Relaxed structures from a DFT study of Mo on Si's site at the C core of the 90° Shockley partial in SiC (F-43m)

They can include metastable forms and reference structures, such as a clean host or a free molecule. Learned potentials proposed many of the starting structures, and made any amorphous part.

The defect in the dipole's cell (C288MoSi287, charge +1, net moment 1 μB), relaxed in r2SCAN:
576
Lattice="15.0888 -15.1411 0.0158 16.9147 15.1411 -0.0209 0 0 12.3218" pbc="T T T"
Si 17.462 -12.285 0.012
C 12.061 -10.413 0.01
Si 13.844 -9.775 0.01
C 8.444 -7.883 0.012
C 13.826 -7.881 0.006
Si 15.611 -7.253 0.006
C 15.644 -5.363 0.006
C 20.926 -5.382 0.009
Si 22.698 -4.791 0.027
Si 6.6 -4.694 0.008
Si 17.43 -4.736 0.005
C 22.751 -2.902 0.03
C 27.846 -2.918 0.014
C 6.523 -2.805 0.005
C 12.191 -2.823 0.001
C 17.533 -2.845 0.003
Si 2.874 -2.195 0.01
Si 14.027 -2.197 0.004
C 2.616 -0.309 0.033
C 14.285 -0.313 0.005
Si 0.813 0.322 0.006
Si 6.05 0.361 0.017
C 16.265 2.211 0.002
C 27.296 2.156 0.021
Si 18.059 2.843 0.002
Si 29.066 2.833 0.001
Si 12.818 2.9 0.001
C 18.148 4.733 0
C 23.552 4.677 0.02
C 12.864 4.767 0.007
Si 25.358 5.333 0.001
Si 14.625 5.379 0.003
Si 19.942 5.357 0.004
C 9.339 7.243 -0.001
C 14.633 7.257 0.007
C 19.964 7.252 -0.002
Si 11.102 7.852 0.021
Si 16.397 7.889 0
Si 21.753 7.886 0.001
C 16.361 9.776 -0.003
C 21.731 9.786 -0.009
Si 12.827 10.353 0.009
Si 18.126 10.41 -0.008
C 18.03 12.298 -0.014
Si 14.474 12.905 -0.013
Si 10.909 0.502 0.139
Si 23.544 2.757 0.101
C 11.08 9.718 0.051
Si 24.522 -2.336 0.187
C 25.065 -0.515 0.636
Si 8.81 0.506 1.167
C 26.597 -0.498 1.33
C 9.408 -2.732 1.448
C 14.742 -10.405 1.549
C 20.032 -10.367 1.531
Si 16.511 -9.77 1.548
C 11.131 -7.885 1.545
C 16.493 -7.884 1.546
C 21.776 -7.882 1.54
Si 12.932 -7.251 1.547
Si 18.263 -7.251 1.545
C 12.965 -5.351 1.547
C 18.291 -5.369 1.545
C 7.549 -5.298 1.544
Si 20.065 -4.756 1.548
Si 9.367 -4.659 1.507
Si 14.771 -4.729 1.547
C 20.146 -2.87 1.543
C 14.875 -2.836 1.549
Si 16.69 -2.205 1.541
Si 11.334 -2.15 1.527
C 22.169 -0.382 1.493
C 16.929 -0.317 1.528
Si 18.75 0.31 1.502
Si 30.18 0.312 1.518
C 3.263 2.229 1.534
C 13.64 2.221 1.543
C 18.954 2.2 1.529
C 8.446 2.32 1.467
Si 20.785 2.807 1.536
Si 4.984 2.904 1.517
Si 10.196 2.948 1.526
Si 15.414 2.852 1.543
C 15.491 4.739 1.543
C 20.844 4.71 1.538
C 26.246 4.666 1.535
C 10.217 4.797 1.54
Si 6.697 5.401 1.509
Si 11.986 5.383 1.546
Si 17.268 5.371 1.541
C 17.288 7.261 1.54
C 22.667 7.252 1.542
Si 13.745 7.874 1.549
Si 19.067 7.893 1.538
C 19.039 9.787 1.534
Si 15.461 10.396 1.539
Si 20.819 10.431 1.531
C 15.37 12.281 1.528
Si 17.11 12.93 1.525
C 16.889 14.821 1.521
C 13.063 -12.935 1.552
Si 14.824 -12.294 1.553
Si 11.138 -9.801 1.55
Si 23.545 -7.295 1.553
Si 7.545 -7.228 1.554
C 23.541 -5.445 1.563
Si 25.291 -4.843 1.632
C 3.824 -2.814 1.553
Si 21.919 -2.275 1.559
Si 26.969 -2.335 1.565
Si 5.609 -2.144 1.567
C 5.336 -0.257 1.613
C 11.751 -0.298 1.59
Si 3.482 0.344 1.564
Si 13.493 0.33 1.56
Si 26.28 2.729 1.556
Si 22.65 5.333 1.561
C 11.986 7.247 1.559
C 13.712 9.751 1.553
C 25.265 -3 1.728
C 24.388 2.102 1.673
Si 23.916 0.227 1.882
C 9.088 -0.276 2.893
Si 8.599 -2.102 3.021
C 29.278 -0.335 3.017
Si 21.333 0.268 3.021
Si 27.406 0.264 2.974
Si 7.577 2.948 3.015
C 7.579 4.802 3.043
C 15.721 -12.926 3.09
Si 17.47 -12.286 3.093
C 12.055 -10.42 3.087
C 17.398 -10.402 3.087
Si 13.84 -9.78 3.087
Si 19.152 -9.76 3.082
C 8.442 -7.882 3.091
C 13.825 -7.886 3.085
C 19.133 -7.888 3.084
Si 15.61 -7.255 3.085
Si 20.896 -7.275 3.082
Si 10.239 -7.227 3.081
C 15.645 -5.365 3.085
C 20.903 -5.416 3.087
C 10.256 -5.301 3.069
Si 22.668 -4.847 3.095
Si 12.08 -4.701 3.086
Si 17.43 -4.736 3.084
Si 6.651 -4.634 3.09
C 22.674 -3.018 3.094
C 27.848 -2.902 3.112
C 12.162 -2.804 3.096
C 17.531 -2.847 3.082
C 6.644 -2.669 3.09
Si 2.867 -2.197 3.088
Si 14.02 -2.19 3.091
Si 19.32 -2.225 3.079
C 2.624 -0.307 3.088
C 14.291 -0.306 3.112
C 19.541 -0.335 3.058
Si 0.826 0.323 3.072
Si 10.859 0.348 3.092
Si 16.096 0.324 3.087
C 11.01 2.239 3.061
C 16.279 2.213 3.079
C 21.654 2.158 3.095
C 27.249 2.165 3.068
C 5.822 2.352 3.069
Si 18.077 2.843 3.073
Si 29.042 2.822 3.062
Si 12.782 2.857 3.077
C 12.842 4.738 3.085
C 18.155 4.736 3.077
C 23.545 4.685 3.12
Si 25.354 5.334 3.081
Si 9.341 5.4 3.075
Si 14.613 5.365 3.083
Si 19.949 5.362 3.078
C 14.626 7.247 3.087
C 9.337 7.254 3.085
C 19.975 7.265 3.076
Si 11.106 7.848 3.107
Si 16.392 7.884 3.081
Si 21.768 7.911 3.077
C 11.09 9.702 3.137
C 16.358 9.771 3.078
C 21.761 9.831 3.071
Si 12.826 10.358 3.1
Si 18.122 10.408 3.073
C 18.025 12.296 3.065
Si 14.466 12.917 3.061
Si 6.013 0.502 3.216
Si 23.527 2.764 3.183
Si 24.354 -2.348 3.276
C 23.838 -0.511 3.745
Si 8.104 0.511 4.251
C 22.298 -0.502 4.41
C 13.048 -12.937 4.621
Si 14.818 -12.299 4.627
C 14.74 -10.408 4.627
C 20.031 -10.363 4.631
Si 11.157 -9.774 4.626
Si 16.509 -9.773 4.627
C 11.142 -7.87 4.621
C 16.49 -7.886 4.626
C 21.778 -7.879 4.623
Si 18.26 -7.255 4.623
Si 23.546 -7.283 4.64
Si 7.543 -7.225 4.63
Si 12.939 -7.245 4.624
C 18.286 -5.376 4.625
C 23.544 -5.426 4.648
C 7.548 -5.299 4.629
C 12.971 -5.35 4.621
Si 20.058 -4.769 4.625
Si 9.364 -4.66 4.621
Si 14.774 -4.728 4.624
C 20.131 -2.893 4.623
C 3.806 -2.83 4.622
C 14.882 -2.84 4.624
C 9.4 -2.733 4.618
Si 21.899 -2.331 4.614
Si 26.96 -2.269 4.64
Si 16.693 -2.205 4.622
Si 5.574 -2.144 4.627
C 26.728 -0.373 4.561
C 16.933 -0.318 4.622
Si 3.42 0.335 4.647
Si 13.428 0.341 4.647
Si 18.733 0.314 4.603
Si 30.158 0.311 4.574
C 3.256 2.229 4.623
C 13.629 2.223 4.621
C 18.942 2.205 4.616
C 8.436 2.321 4.551
Si 15.413 2.848 4.616
Si 20.763 2.822 4.614
Si 26.349 2.817 4.633
Si 4.98 2.91 4.621
Si 10.191 2.903 4.599
C 15.488 4.736 4.621
C 20.836 4.722 4.622
C 26.283 4.717 4.616
C 10.214 4.769 4.611
Si 6.699 5.4 4.595
Si 11.98 5.372 4.628
Si 17.267 5.368 4.617
Si 22.64 5.354 4.631
C 11.985 7.238 4.642
C 17.286 7.257 4.619
C 22.662 7.265 4.621
Si 13.745 7.869 4.63
Si 19.065 7.889 4.616
C 13.715 9.744 4.633
C 19.035 9.781 4.612
Si 15.462 10.397 4.618
Si 20.812 10.425 4.609
C 15.369 12.288 4.606
Si 17.111 12.932 4.603
C 16.89 14.825 4.586
Si 25.299 -4.822 4.691
Si 11.292 -2.152 4.651
C 5.163 -0.283 4.682
C 11.57 -0.268 4.695
C 24.561 2.15 4.732
C 25.274 -2.962 4.753
Si 24.986 0.27 4.958
C 7.824 -0.283 5.961
Si 21.5 0.253 6.046
C 10.271 -5.325 6.149
Si 8.318 -2.135 6.093
C 19.626 -0.339 6.105
C 29.361 -0.337 6.131
Si 27.574 0.27 6.088
C 21.685 2.156 6.135
C 5.874 2.257 6.145
Si 18.061 2.844 6.148
Si 29.066 2.838 6.15
Si 7.587 2.935 6.103
C 7.578 4.791 6.129
Si 9.343 5.388 6.149
C 18.03 12.299 6.147
Si 14.472 12.909 6.147
C 15.713 -12.926 6.171
Si 17.462 -12.284 6.173
C 12.064 -10.408 6.167
C 17.397 -10.397 6.168
Si 13.847 -9.773 6.168
Si 19.15 -9.743 6.163
C 8.444 -7.875 6.172
C 13.827 -7.879 6.166
C 19.138 -7.869 6.164
Si 15.612 -7.252 6.166
Si 20.906 -7.256 6.163
Si 10.246 -7.233 6.161
C 15.644 -5.362 6.167
C 20.926 -5.381 6.169
Si 22.698 -4.79 6.186
Si 6.599 -4.691 6.168
Si 12.09 -4.712 6.161
Si 17.43 -4.735 6.165
C 22.747 -2.899 6.189
C 27.844 -2.911 6.175
C 6.523 -2.802 6.165
C 12.192 -2.821 6.161
C 17.533 -2.845 6.163
Si 2.874 -2.194 6.171
Si 14.028 -2.196 6.163
Si 19.329 -2.225 6.154
C 2.616 -0.308 6.194
C 14.286 -0.313 6.164
Si 0.813 0.322 6.166
Si 16.081 0.323 6.151
Si 6.05 0.362 6.178
C 16.266 2.212 6.157
C 27.289 2.169 6.158
C 11.067 2.348 6.154
Si 23.525 2.788 6.175
Si 12.818 2.9 6.161
C 18.147 4.734 6.159
C 23.549 4.698 6.17
C 12.864 4.766 6.168
Si 25.36 5.345 6.154
Si 14.625 5.379 6.164
Si 19.94 5.359 6.157
C 9.339 7.245 6.16
C 14.634 7.257 6.168
C 19.963 7.255 6.159
Si 11.102 7.854 6.183
Si 16.397 7.889 6.161
Si 21.749 7.899 6.156
C 11.08 9.72 6.213
C 16.362 9.776 6.158
C 21.728 9.795 6.152
Si 12.827 10.358 6.171
Si 18.126 10.41 6.153
Si 24.51 -2.314 6.341
Si 10.909 0.502 6.299
C 25.055 -0.45 6.805
Si 8.81 0.507 7.328
C 26.587 -0.477 7.488
C 9.408 -2.73 7.609
C 8.446 2.32 7.628
C 13.06 -12.933 7.708
Si 14.824 -12.293 7.712
C 14.743 -10.404 7.709
C 20.032 -10.366 7.692
Si 11.154 -9.787 7.708
Si 16.511 -9.77 7.708
C 11.138 -7.877 7.705
C 16.493 -7.884 7.706
C 21.776 -7.881 7.7
Si 18.262 -7.253 7.706
Si 23.546 -7.293 7.713
Si 7.546 -7.222 7.712
Si 12.937 -7.247 7.707
C 18.289 -5.371 7.706
C 23.541 -5.441 7.723
C 7.549 -5.295 7.705
C 12.967 -5.348 7.708
Si 20.062 -4.761 7.708
Si 9.368 -4.656 7.667
Si 14.771 -4.728 7.707
C 20.139 -2.876 7.704
C 3.824 -2.813 7.715
C 14.873 -2.836 7.709
Si 21.91 -2.29 7.718
Si 26.965 -2.322 7.721
Si 16.687 -2.207 7.701
Si 5.609 -2.143 7.728
Si 11.335 -2.149 7.687
C 22.146 -0.395 7.658
C 16.921 -0.32 7.687
Si 3.482 0.344 7.725
Si 13.493 0.329 7.72
Si 18.737 0.304 7.656
Si 30.179 0.314 7.675
C 3.262 2.229 7.695
C 13.641 2.221 7.702
C 18.934 2.196 7.682
Si 20.755 2.801 7.671
Si 26.343 2.768 7.699
Si 4.984 2.904 7.678
Si 10.197 2.948 7.686
Si 15.416 2.851 7.701
C 15.491 4.737 7.704
C 20.84 4.706 7.696
C 26.266 4.687 7.69
C 10.218 4.797 7.701
Si 6.697 5.402 7.67
Si 11.986 5.383 7.707
Si 17.268 5.37 7.7
Si 22.638 5.354 7.691
C 11.987 7.247 7.72
C 17.288 7.26 7.701
C 22.662 7.265 7.695
Si 13.746 7.874 7.71
Si 19.067 7.893 7.698
C 13.713 9.752 7.712
C 19.039 9.787 7.696
Si 15.462 10.396 7.699
Si 20.819 10.433 7.693
C 15.37 12.282 7.688
Si 17.11 12.931 7.686
C 16.888 14.822 7.681
Si 25.29 -4.835 7.789
C 5.336 -0.257 7.774
C 11.751 -0.298 7.75
C 24.447 2.188 7.757
C 25.259 -2.982 7.88
Si 23.867 0.194 8.073
C 9.088 -0.276 9.054
Si 27.412 0.264 9.133
C 12.059 -10.418 9.248
C 17.398 -10.402 9.248
Si 13.844 -9.778 9.248
Si 19.152 -9.761 9.243
C 13.826 -7.885 9.246
C 19.132 -7.888 9.245
Si 15.61 -7.256 9.246
Si 20.895 -7.276 9.243
Si 10.247 -7.22 9.242
C 15.643 -5.367 9.246
C 20.902 -5.416 9.248
C 10.258 -5.298 9.23
Si 12.082 -4.7 9.247
Si 17.426 -4.741 9.246
C 17.522 -2.855 9.243
Si 2.867 -2.197 9.249
Si 19.305 -2.242 9.241
Si 8.599 -2.102 9.182
C 19.505 -0.359 9.219
C 2.624 -0.307 9.249
C 29.281 -0.334 9.176
Si 21.274 0.22 9.181
Si 0.826 0.323 9.233
Si 16.091 0.323 9.248
C 11.011 2.238 9.221
C 16.274 2.211 9.24
C 27.26 2.167 9.229
C 5.822 2.352 9.23
Si 18.069 2.841 9.234
Si 29.055 2.824 9.224
Si 7.577 2.948 9.177
Si 12.784 2.856 9.238
C 12.843 4.737 9.246
C 18.154 4.733 9.238
C 23.564 4.726 9.235
C 7.579 4.803 9.204
Si 9.341 5.4 9.236
Si 14.614 5.364 9.244
Si 19.948 5.359 9.237
Si 25.388 5.35 9.237
C 14.627 7.246 9.247
C 9.337 7.255 9.245
C 19.975 7.262 9.237
Si 16.393 7.883 9.241
Si 21.767 7.908 9.237
C 16.358 9.771 9.238
C 21.761 9.828 9.233
Si 18.123 10.407 9.234
C 18.025 12.296 9.226
Si 14.467 12.917 9.22
C 15.719 -12.926 9.251
Si 17.469 -12.286 9.254
C 8.451 -7.873 9.251
Si 22.667 -4.849 9.258
Si 6.651 -4.635 9.252
C 22.672 -3.017 9.257
C 27.847 -2.9 9.266
C 12.162 -2.803 9.257
C 6.644 -2.67 9.252
Si 14.018 -2.19 9.252
C 14.288 -0.307 9.274
Si 10.86 0.348 9.253
C 21.526 2.1 9.256
Si 11.105 7.849 9.265
C 11.088 9.706 9.293
Si 12.827 10.359 9.257
Si 24.352 -2.355 9.434
Si 6.013 0.502 9.377
Mo 23.514 2.676 9.393
C 23.813 -0.489 9.938
Si 8.104 0.511 10.413
C 22.282 -0.503 10.572
C 26.744 -0.388 10.72
Si 30.16 0.309 10.736
C 8.436 2.321 10.711
C 16.891 14.824 10.747
C 13.048 -12.937 10.787
Si 14.818 -12.299 10.791
C 14.739 -10.408 10.79
C 20.03 -10.363 10.792
Si 11.163 -9.775 10.79
Si 16.509 -9.774 10.789
C 11.143 -7.871 10.782
C 16.49 -7.887 10.788
C 21.778 -7.88 10.784
Si 18.259 -7.257 10.785
Si 23.546 -7.284 10.801
Si 7.548 -7.23 10.793
Si 12.94 -7.245 10.786
C 12.971 -5.351 10.783
C 18.285 -5.377 10.787
C 23.543 -5.427 10.809
C 7.548 -5.303 10.79
Si 20.057 -4.772 10.787
Si 25.299 -4.826 10.849
Si 9.364 -4.661 10.783
Si 14.773 -4.73 10.786
C 20.129 -2.896 10.785
C 3.806 -2.833 10.783
C 14.879 -2.841 10.786
C 9.4 -2.734 10.78
Si 21.897 -2.337 10.781
Si 26.966 -2.278 10.8
Si 11.292 -2.152 10.812
Si 16.688 -2.208 10.785
Si 5.574 -2.145 10.789
C 5.162 -0.284 10.843
C 16.924 -0.321 10.785
Si 3.419 0.335 10.808
Si 13.428 0.341 10.81
Si 18.718 0.307 10.771
C 3.255 2.229 10.784
C 13.629 2.222 10.783
C 18.918 2.199 10.786
Si 15.413 2.847 10.78
Si 20.727 2.817 10.799
Si 26.391 2.808 10.813
Si 4.98 2.909 10.782
Si 10.191 2.902 10.76
C 15.489 4.735 10.783
C 20.834 4.714 10.782
C 26.287 4.709 10.779
C 10.214 4.769 10.771
Si 22.638 5.334 10.81
Si 6.699 5.4 10.756
Si 11.98 5.372 10.788
Si 17.268 5.366 10.78
C 11.985 7.239 10.801
C 17.287 7.255 10.78
C 22.666 7.251 10.779
Si 13.745 7.868 10.789
Si 19.066 7.887 10.778
C 13.714 9.744 10.791
C 19.035 9.779 10.773
Si 15.461 10.396 10.778
Si 20.813 10.422 10.772
C 15.369 12.287 10.765
Si 17.111 12.932 10.764
C 25.276 -2.967 10.908
C 11.57 -0.268 10.856
C 24.641 2.086 11.014
Si 25.02 0.22 11.167
C 7.824 -0.284 12.122
Si 21.496 0.255 12.217
C 15.713 -12.927 12.333
C 17.397 -10.397 12.33
Si 19.15 -9.743 12.325
C 19.137 -7.869 12.326
Si 20.906 -7.257 12.325
Si 10.244 -7.238 12.323
C 10.27 -5.328 12.31
Si 12.089 -4.714 12.323
Si 19.329 -2.225 12.318
Si 8.317 -2.137 12.254
C 19.624 -0.339 12.266
C 29.369 -0.341 12.292
Si 16.08 0.322 12.317
Si 27.583 0.258 12.257
C 21.687 2.156 12.295
C 5.874 2.256 12.306
C 11.067 2.348 12.315
Si 7.587 2.934 12.264
C 7.578 4.791 12.29
Si 9.343 5.387 12.31
